First-principles data

Calculations on AgAuCuSn (space group P3m1) (-3% isotropic strain within the (0001) plane) with PBEsol yield a D(E) averaged from about 0.2 eV below to about 0.2 eV above E_F of 0.406 states/eV per atom, a Fermi velocity averaged over the Fermi surface of 9.137 10⁵ m/s and a mean biaxial stress (tension positive) of -2.796 GPa.
Calculations on Ba2BiSbS6 (space group C2/m) (+3% axial strain in the [100] direction) with PBE (remark: doubtful) yield a D(E) averaged from about 0.2 eV below to about 0.2 eV above E_F of 0.157 states/eV per atom.
With r²SCAN, we obtain for Ta2Nb3C5 (space group Immm) (using the Ta2Nb3N5 cell parameters) (remark: doubtful) a D(E) averaged from about 0.2 eV below to about 0.2 eV above E_F of 0.309 states/eV per atom.
Calculations on PtSnSe4 (space group P-3m1) with PBE+D3(BJ) yield a D(E) averaged from about 0.2 eV below to about 0.2 eV above E_F of 0.177 states/eV per atom, an orientationally averaged unscreened plasma frequency of 1.617 eV, a Drude plasma frequency for light polarized in the basal plane of 1.563 eV, a mean ρ_0 × λ over crystal directions of 84.70 10⁻¹⁶ Ω m², a (ρλ)_ab of 92.95 10⁻¹⁶ Ω m² and a product of resistivity and electron mean free path along the c direction of 71.92 10⁻¹⁶ Ω m².
Calculations on Ni4SiGe3 (space group Pm) with rSCAN yield a D(E) averaged from about 0.2 eV below to about 0.2 eV above E_F of 0.265 states/eV per atom.
With PBEsol, we obtain for Hf2ZrMoN4 (space group P3m1) (under 10 GPa) a D(E) averaged from about 0.2 eV below to about 0.2 eV above E_F of 0.389 states/eV per atom.
With WC, we obtain for Cu4AuAgSn4 (space group Pm) (using the Pd4AuAgSn4 cell parameters) a D(E) averaged from about 0.2 eV below to about 0.2 eV above E_F of 0.361 states/eV per atom.
With LDA, we obtain for TiCo4Al (space group F-43m) a D(E) averaged from about 0.2 eV below to about 0.2 eV above E_F of 1.126 states/eV per atom.